Simulation summary

At the DFT-PBEsol level, HgZn3Se3Te in #25 shows a mean electron effective mass of 0.04 m_e. At the SevenNet-l3i5 (machine-learned potential) level, Ti3HfC3N in #38 shows a bulk modulus of 245 GPa.